With PET-OMAD-S (machine-learned potential), we obtain for orthorhombic In₂GaAlAs₄ (Pmm2, #25) (on the lattice of In2GaAlSb4) a lowest optical phonon at the zone centre (negative if imaginary) of 56.13 cm⁻¹.

With r²SCAN+D4, we obtain for high quartz (SiO₂) (+2% biaxial strain in the (11-20) plane) a calculated band gap of 6.1 eV. Measurements on unstrained SiO2 (phase not stated) find a band gap of 9.0 eV (indirect).

With DFT (PBEsol), we obtain for monoclinic Al₅PAs₄ (Cm, #8) (on the lattice of Ga5PAs4) a mean distance to the nearest neighbour of 2.420 Å and a mean distance from the Al site to its 4 nearest neighbours of 2.432 Å.

Calculations on rhombohedral HfSiC₂ (R3m, #160) with GW (G0W0@PBE) yield a calculated band gap of 1.6 eV.

With PET-OMat-S (machine-learned potential), we obtain for rhombohedral InGaPSb (R3m, #160) a volume of 28 Å³ per atom.

Calculations on cubic CdSe (F-43m, #216) (on the lattice of CdS) with DFT (LDA) yield a Poisson's ratio (Hill average) of 0.461. In the lab, unstrained CdSe (P63mc) shows a Poisson's ratio of 0.37.

With GW (G0W0@PBE), we obtain for Ga2PAs (P3m1) (-3% biaxial strain in the (10-10) plane, other dimensions held) a calculated smallest direct gap of 1.497 eV. In experiments on GaP0.5As0.5 (alloy, F-43m), the smallest direct gap is 2.04 eV (polycrystal, 1e+17 carriers per cm³, 300 K, electroreflectance).

Calculations on zinc-blende GaN (F-43m) with DFT (PBE) yield a calculated smallest direct gap of 1.568 eV. In the lab, GaN (F-43m) shows a band gap of 3.3 eV (cubic).